Computed values

Calculations on a neutral S-site vacancy (V_S) (next to 2 Mg and 2 Zn) in trigonal Zn2MgS3 (P31m, no. 157) (36-atom supercell) with DD-RSH-CAM yield a theoretical largest spacing between adjacent energy levels near the Fermi level of 3.931 eV and a theoretical ε(lowest unoccupied) − ε(highest occupied) of 3.931 eV.
Calculations on the (001) surface of Zr2O (P42/mnm) (9.8 Å film) with SevenNet-0 (machine-learned potential) yield a surface energy of 1.42 J m⁻².